Calculated properties

crystal  space group  method  mean bond length at the Ag site for 12-fold coordination [Å]  mean bond length at the Zn site for 12-fold coordination [Å]
Au10ZnAg  C2/m  r2SCAN meta-GGA  2.900  2.871
Zn5Ag3Al4  Cm  GGA-PBEsol  2.810  2.802